DFT results

RPBE run on substitutional Ni at the Σ5(310)[001] symmetric tilt grain boundary in fcc Cu, one Ni atom per 0.20 nm² of GB area, tension normal to the GB at 0 K, lateral lattice parameters fixed, 40-site bicrystal, minimum width 3.6 Å, GB spacing 12 Å (remark: not checked against measurements; the boundary hardly binds this guest, so it's unlikely to reach this coverage; usually a few % past an instability) finished: theoretical strength σ_th (maximum normal stress in tension) = 12.7 GPa